| crystal | space group | case | functional | remark | result |
|---|---|---|---|---|---|
| zirconium disilicide | Cmcm | unsupported 0.73-nm-thick nanosheet with (001) faces, made, 4-layer slab at 300 K, current in the [100] direction | DFT-r2SCAN | not checked against measurements | ballistic-limit G/W (chemical potential shift Δμ = -0.2 eV) 4.69 G₀/nm; ballistic-limit G/W (chemical potential shift Δμ = -0.1 eV) 4.39 G₀/nm; ballistic-limit G/W (chemical potential shift Δμ = +0.1 eV) 3.55 G₀/nm; ballistic-limit G/W (chemical potential shift Δμ = +0.2 eV) 3.55 G₀/nm |
| amorphous Ga-Zn oxide (Ga:Zn = 1:5) | - | Ga atom (bonded to 4 O; 3.07 Å from the defect) at an O vacancy with one H 2.6 Å away (charge -1; as H on metal; the missing O was bonded to 1 Ga and 2 Zn; the metals nearest to the vacant site are Zn at 1.4 Å, Zn at 1.5 Å, Zn at 1.8 Å, Ga at 2.5 Å and Zn at 2.9 Å) | LAK on r2SCAN geometries | such values missed their lab check; a learned potential made the glass; it may ionize in a larger cell; metals trap two of the electrons, and in HSE06 such forms are almost never as stable as charge +1 | ⁷¹Ga C_Q 9.4 MHz |
| hydroxylated m-HfO₂(001) at a bridging OH coverage of 7.6 nm⁻² | - | F atom (bonded to Hf of the surface; F-surface Hf 1.97 Å) of reacted NF3 (split into NO (with O from the slab, on O) and 3 × F (on Hf)), surface coverage 0.95 nm⁻² | HSE06 ΔSCF on r2SCAN+rVV10 geometries | not checked against measurements; other products may be lower | F 1s BE shift (reference: F attached to N in NF₃ vapor) -6.31 eV |
| anatase TiO2 with 3 P for Ti and 1 Li for Ti in 16 formula units | - | lowest arrangement found, stress-free | r2SCAN+rVV10 | this method missed its lab check; the rutile cell can't hold a distortion that may lower it; these methods wrongly put other TiO2 phases below rutile | total energy with respect to the rutile phase 19.1 meV per formula unit |